Calculated properties

crystal & space group & functional & result \\
\hline
Be$_{3}$HgS$_{4}$ & #65 & PET-OMat-S (machine-learned potential) & lowest zone-center optical phonon frequency (negative if imaginary) -324.6 cm-1 \\
Mg$_{2}$HgZn$_{3}$Te$_{6}$ & #156 & PBEsol0 & theoretical band gap 1.99 eV \\
HfTiN$_{2}$ & #59 & hybrid DFT (HSE06) & theoretical band gap 0.00 eV \\
In$_{2}$AlP$_{2}$Sb & #156 & MS-B86bl & mean atomic volume 27.1 A^3/atom \\